Calculated properties

When NaFeF₄ (P2₁/c, #14) is calculated with r2SCAN+U, the shortest Fe–F bond length is 1.87 Å and the shortest Na–F bond length is 2.22 Å.
We ran r²SCAN on Zr₁₂Co₅Bi (Immm, #71) and found that its density of states at the Fermi level with spin-orbit coupling is 0.74 per eV per atom.
When CsPbPuI₆ (P312, #149) is calculated with r2SCAN+U, the calculated lowest direct bandgap is 1.79 eV and the calculated band gap including spin-orbit coupling is 1.68 eV.
We ran HSE06 on Sr₂NiPoO₆ (C2/m, #12) and found that its calculated lowest direct bandgap is 1.37 eV and its calculated band gap including spin-orbit coupling is 1.39 eV.
When AgGeIO₆ (P-31c, #163) is calculated with r²SCAN, the Vzz(Ag) is -3.76 ×10²¹ V/m², the electric field gradient asymmetry η at the silver nucleus is 0.00, the Vzz(Ge) is 1.93 ×10²¹ V/m², the electric field gradient asymmetry η at the germanium nucleus is 0.00, the Ge quadrupolar coupling magnitude is 9.17 MHz and the highest pure quadrupole resonance frequency of germanium is 1.53 MHz.
When C14H6Cl2F4N6 (P21/c) is calculated with r2SCAN+rVV10, the Vzz(Cl) is 35.8 ×10²¹ V/m², the electric field gradient asymmetry η at the chlorine nucleus is 0.09, the Cl quadrupolar coupling magnitude is 70.7 MHz and the highest pure quadrupole resonance frequency of chlorine is 35.4 MHz.
We ran r²SCAN on PdPtGa₄ (P4/mmm, #123) and found that its bulk elastic modulus is 122 GPa.
When BaTa₆O₁₆ (Amm2, #38) is calculated with r²SCAN, the electron effective mass m* is 0.74 m0.
We ran r²SCAN on VW3Cr2 (P4/mmm) and found that its lightness in the CIE L*a*b* color space is 80, its CIE a* is -1, its yellowness (b*) is 0.00 and its chroma in the CIE L*a*b* colour space is 1.
When Na2Cr2VTe6 (C2/m) is calculated with r2SCAN+rVV10, the mean Bader effective charge QB of Na is 0.84 e, the mean Bader effective charge QB of Cr is 1.01 e, the mean Bader effective charge QB of V is 1.20 e and the mean Bader effective charge QB of Te is -0.82 e.
When BaCdSn₂F₈ (P2/m, #10) is calculated with HSE06, the calculated lowest direct bandgap is 4.19 eV, the calculated band gap including spin-orbit coupling is 3.84 eV and the calculated minimum direct band gap with spin-orbit coupling is 4.16 eV.
When the 121Sb Mössbauer spectrum of La4SiSbN (Cmcm) is calculated with r2SCAN+rVV10, the Sb Mössbauer isomer shift with respect to InSb is 1.45 mm/s, the eQV_zz(Sb) is -2.26 mm/s, the Vzz(Sb) is 5.15 ×10²¹ V/m² and the electric field gradient asymmetry η at the antimony nucleus is 0.48.